DFT results

Q: What does HSE06+D3 give for HgO [P3221] (-0.75% biaxial strain in the (10-10) plane) (remark: doubtful)?
A: The directionally averaged hole effective mass (harmonic mean) is 1.539 mₑ.

Task: estimate the LDA (VWN) result for NdSF [P4/nmm].
Answer: maximum local spin moment 3.066 Bohr magnetons

Q: What does PET-OMat-S (machine-learned potential) give for Co2Rh5Pt [I4/mmm]?
A: The heat of formation is 0.02 eV atom⁻¹.

Q: What does SCAN0 give for MgGa₂Se₃Te [P1] (P1 site ordering, fraction of unlike pairs = 42%)?
A: The computed band gap is 3.14 eV.

Q: What does HISS give for MnRu4Pb3 [I4/mmm] (+1.6% biaxial strain in the (001) plane, other dimensions held)?
A: The computed band gap is 0.00 eV.

Task: estimate the HSE06+D3(BJ) result for TeSeO₄ [P-1].
Answer: computed band gap 3.82 eV

Task: estimate the r²SCAN result for Pb5MgSe3Te3 [P3m1].
Answer: computed E_g (direct) 1.016 eV

Task: estimate the GGA-PBEsol result for MgZnO₂ [R3m] (remark: without LO-TO splitting).
Answer: highest optical phonon frequency at Γ 608 cm^-1